DFT results

## scandium trialuminide [Pm3̄m], Mo_Al at the (111) APB, with a shift of 1/2[1-10], relative to its site in the bulk
r2SCAN (VASP) results
remark: not checked against measurements
site energy at 1.1 Å from the fault center with 8 Al and 4 Sc neighbors: -0.038 eV
site energy at 1.1 Å from the fault center with 9 Al and 3 Sc neighbors: -1.047 eV
site energy at 3.5 Å from the fault center with 4 Sc and 8 Al neighbors: 0.130 eV
site energy at 10.6 Å from the fault center with 4 Sc and 8 Al neighbors: 0.010 eV

## gold [Fm3̄m], Bi_Au at the ISF on the (111) plane, relative to its site in the bulk
RPBE on rescaled r2SCAN geometries (VASP) results
remark: not checked against measurements
segregation energy in a hexagonally stacked layer 1.2 Å from the fault centre: -0.101 eV
site energy at 3.6 Å from the fault center (cubic stacking): -0.043 eV

## silicon [Fd3̄m], Se_Si at the ISF on the (111) plane, charge 0, relative to its site in the bulk
r2SCAN (VASP) results
remark: not checked against measurements
segregation energy in a hexagonally stacked layer 0.4 Å from the fault centre: -0.178 eV
segregation energy in a hexagonally stacked layer 2.8 Å from the fault centre: 0.076 eV
site energy at 3.6 Å from the fault center (cubic stacking): -0.099 eV
site energy at 5.9 Å from the fault center (cubic stacking): 0.053 eV
site energy at 9.8 Å from the fault center (cubic stacking): -0.005 eV

## InP [F-43m], Bi on P's site at the coherent twin boundary on (111), a rotation twin, charge 0, relative to its site in the bulk
HSE06 on r2SCAN geometries (VASP) results
remark: not checked against measurements
segregation energy in a hexagonally stacked layer 1.3 Å from the fault centre towards the cation face: -0.006 eV
site energy E_site in cubic (ABC) stacking at a distance of 2.1 Å from the central plane of the fault in the anion-face direction: 0.001 eV

## aluminum antimonide [F4̄3m], In_Al at the ISF on the (111) plane, charge 0, relative to its site in the bulk
r2SCAN (VASP) results
remark: not checked against measurements
segregation energy in a hexagonally stacked layer 0.5 Å from the fault centre towards the cation face: -0.018 eV
relative defect energy ΔE at a hexagonal (h) site 3.1 Å from the fault mid-plane towards the anion-polar face: -0.015 eV
site energy at 4.0 Å from the fault center toward the cation face (cubic stacking): -0.002 eV
site energy at 11.2 Å from the fault center toward the cation face (cubic stacking): 0.000 eV

## silicon carbide [P6₃mc], germanium substituting for carbon at a (0001) quadruple Shockley-type stacking fault, (4,4) in Zhdanov notation,, 4H polytype, Zhdanov numbers counted towards the Si face, charge 0, relative to its cubic site in the bulk
r2SCAN (VASP) results
remark: not checked against measurements
segregation energy in a hexagonally stacked layer 0.9 Å from the fault centre towards the cation face: 0.001 eV
site energy E_site in cubic (ABC) stacking at a distance of 1.6 Å from the central plane of the fault in the anion-face direction: 0.008 eV
site energy at 3.5 Å from the fault center toward the cation face (cubic stacking): 0.016 eV
site energy E_site in cubic (ABC) stacking at a distance of 4.1 Å from the central plane of the fault in the anion-face direction: 0.032 eV
relative defect energy ΔE at a hexagonal (h) site 14.2 Å from the fault mid-plane towards the anion-polar face: 0.012 eV

## gallium arsenide [F4̄3m], Ca_Ga at the (110) APB, after sliding sideways from the ideal structure, charge -1, relative to its site in the bulk
HSE06 on r2SCAN geometries (VASP) results
remark: not checked against measurements; the reference site may not be converged
site energy at 0.9 Å from the fault center with 1 Ga and 3 As neighbors: 0.920 eV
site energy at 3.0 Å from the fault center with 4 As neighbors: -0.235 eV

## aluminum phosphide [F4̄3m], Na in an interstitial site at the intrinsic (111) stacking fault, charge +1, relative to its lowest site in the bulk on the polar fault's lower-energy side
HSE06 on r2SCAN geometries (VASP) results
remark: not checked against measurements; uncertain by about 0.005 eV from the potential step across the fault
defect site energy at a distance of 1.5 Å from the central plane of the fault in the cation-face direction (coordination: 3 P, 3 Al): -0.592 eV

## aluminum [Fm3̄m], Pb_Al at the ISF on the (111) plane, relative to its site in the bulk
r2SCAN (VASP) results
remark: not checked against measurements
segregation energy in a hexagonally stacked layer 1.2 Å from the fault centre: -0.121 eV
site energy at 3.5 Å from the fault center (cubic stacking): -0.011 eV
site energy at 5.8 Å from the fault center (cubic stacking): -0.022 eV
site energy at 10.4 Å from the fault center (cubic stacking): 0.001 eV

## GaP [F-43m], Cd on Ga's site at the coherent twin boundary on (111), a rotation twin, charge -1, relative to its site in the bulk on the polar fault's lower-energy side
PBEsol on rescaled r2SCAN geometries (VASP) results
remark: not checked against measurements; uncertain by about 0.005 eV from the potential step across the fault
relative defect energy ΔE at a hexagonal (h) site 1.2 Å from the fault mid-plane towards the anion-polar face: -0.020 eV
site energy at 2.0 Å from the fault center toward the cation face (cubic stacking): -0.001 eV

## Ru [P63/mmc], solute In on the (0001) surface, unreconstructed, with the B step (close-packed, with a triangular microfacet), on the vicinal (01-19) surface with terraces 10.5 Å wide on average, between A and B steps in turn, one In per 8.1 Å of step, relative to In in place of a top-layer Ru atom in the terrace's middle
r2SCAN+rVV10 on rescaled PBEsol geometries results
remark: not checked against measurements
site energy for substitution of a step-edge Ru atom: -0.21 eV
site energy for substitution of a top-layer Ru atom at the foot of the step: 1.62 eV
energy of the adatom site at the step, with the extra Ru atom at its bulk chemical potential: 0.17 eV
relative energy of the adatom-on-terrace configuration (additional Ru atom taken at the bulk energy per atom): 0.81 eV

## silver [Fm3̄m], O in an interstitial site at the intrinsic (111) stacking fault, relative to its lowest site in the bulk
PBEsol on rescaled r2SCAN geometries (VASP) results
remark: not checked against measurements
site energy at 0.0 Å from the fault center with 6 Ag neighbors: -0.208 eV